Computed values

We ran r2SCAN on r2SCAN+rVV10 geometries on a surface Ir atom (bonded to 9 Ir, and to Cl of the adsorbate; 1.2 Å below the adsorbate-free surface's top heavy atom; one of 2 alike) beside intact adsorbed MoCl5 on Ir(111) slab with a p(2×2) array of O adatoms in threefold fcc positions (¼ monolayer) (areal coverage of 0.98 per square nanometer) (remark: may be in another magnetic state; at best metastable, as a reacted form is lower; a bond of the surface opens) and found that its Bader effective charge of iridium in the ground state is 0.10 e, its net Bader charge of the core-ionized iridium atom, core-hole charge included is -0.06 e and its max–min spread in initial-state Ir 4f7/2 chemical shifts among like atoms is 0.22 eV.